rhombohedral LaFe$_6$Ni$_2$TlSb$_{24}$ (space group R$\bar{3}$, No. 148) / r2SCAN meta-GGA / shear modulus: 65 GPa / Young's modulus: 158 GPa
monoclinic Ba$_7$PbMn$_6$O$_{20}$ (barium lead manganese oxide) (space group Cm, No. 8) / r2SCAN meta-GGA / shear modulus: 51 GPa / Young's modulus: 131 GPa
hexagonal Th$_2$ZrS$_6$ (thorium zirconium sulfide) (space group P$\bar{6}$2m, No. 189) / r2SCAN+rVV10 / density: 6.69 g/cm³ / energy above competing phases: 52 meV/atom / cohesive energy: 6.23 eV/atom
tetragonal Sr$_5$Ru$_2$O$_9$ (strontium ruthenium oxide) (space group I4/mmm, No. 139), non-spin-polarized / r2SCAN meta-GGA / formation energy: -2.40 eV per atom
monoclinic Cs$_2$TlAs$_3$P$_4$ (space group Cc, No. 9) / DD-r2SCANH with spin-orbit coupling / excess of the least direct gap over the band gap by DD-r2SCANH: 0.01 eV
orthorhombic Sc$_3$ZrNb$_2$N$_6$ (scandium zirconium niobium nitride) (space group Cmcm, No. 63) / r2SCAN meta-GGA / net magnetic moment: 0.00 μB per atom
rhombohedral KLuMg$_4$S$_6$ (potassium lutetium magnesium sulfide) (space group R$\bar{3}$m, No. 166), temperature: 300 / HSE06 hybrid DFT / lattice thermal conductivity in its best direction at 300 K by the Boltzmann equation in HSE06: 10.57 W/(m K) / mean lattice thermal conductivity with one isotope of each element at 300 K by the Boltzmann equation in HSE06: 7.90 W/(m K) / share of the heat-carrying phonons' scattering that is by four-phonon collisions at 300 K by the Boltzmann equation in HSE06: 11.7 % / free path beyond which half of the heat is carried at 300 K by the Boltzmann equation in HSE06: 25.5 nm / lattice thermal conductivity along a at 300 K by the Boltzmann equation in HSE06: 10.57 W/(m K) / lattice thermal conductivity along b at 300 K by the Boltzmann equation in HSE06: 10.57 W/(m K)
SrGeSi4 (space group P-3m1) / r2SCAN meta-GGA / transmittance of daylight through a film 10 nm thick: 31 % / plasmonic quality −ε1/ε2 at 250 nm: 0.67 / reflectance at 250 nm: 61 % / contrast of the reflectance between polarisations at 250 nm: 12 points
BaIn2O4 (space group Pna21), (110) surface / r2SCAN meta-GGA / ionization potential: 5.13 eV
alpha-TiNBr (space group Pmmn) / r2SCAN+rVV10 / lattice thermal conductivity in its best direction at 300 K by the Boltzmann equation in r2SCAN: 17.57 W/(m K)
tetragonal SnO$_2$ (tin oxide) (space group I4/m, No. 87) / HSE06 hybrid DFT / theoretical band gap: 3.75 eV [measured: SnO2 (phase not stated): band gap = 3.5 eV (before swift heavy ion irradiation)]
monoclinic TaVP$_4$ (tantalum vanadium phosphide) (space group C2/m, No. 12) / r2SCAN meta-GGA / volume: 14.8 Å³ per atom